Within hybrid DFT (HSE06), Ga on Hf's site next to W on Hf's site in HfZrO4 (Pc) (an ordered alloy) (remark: a level of Ga_Hf–W_Hf may be missing) is found to have a binding energy (Ga_Hf^0 + W_Hf^2+ ⇌ (Ga_Hf–W_Hf)^2+, energy released on pairing) of 0.39 eV, a binding energy (Ga_Hf^- + W_Hf^2+ ⇌ (Ga_Hf–W_Hf)^+, energy released on pairing) of 0.69 eV, a binding energy (Ga_Hf^- + W_Hf^+ ⇌ (Ga_Hf–W_Hf)^0, energy released on pairing) of 0.42 eV, a binding energy (Ga_Hf^- + W_Hf^0 ⇌ (Ga_Hf–W_Hf)^-, energy released on pairing) of 0.05 eV and a binding energy (Ga_Hf^- + W_Hf^- ⇌ (Ga_Hf–W_Hf)^2-, energy released on pairing) of 0.00 eV. BaLaAgSe2S(001) (Cmcm) (top layer half a plane of BaAgS, then Se, from the bulk band edges) was studied in r2SCAN+rVV10, where its ionization energy equals 4.77 eV. Within DFT (r2SCAN), Al2Ge2O7 (C2/c) is found to have a closest Ge–O contact distance of 1.70 angstrom and a closest Al–O contact distance of 1.74 angstrom. Within DFT (r2SCAN), a neutral O vacancy in diaspore (AlO(OH)) (Pnma) (site 4c at 0.45 0.25 0.3, O-rich) is found to have a defect formation energy of 4.75 eV.